Crystal & Space group & Method & Result \\
\hline
AgAs2O6 & C2/m & DFT (r2SCAN) & shear modulus 56 GPa; Young's modulus 147 GPa \\
Rh3GaAs2 & P21/m, no. 11 & r²SCAN+rVV10 & volume 15 Å³/atom \\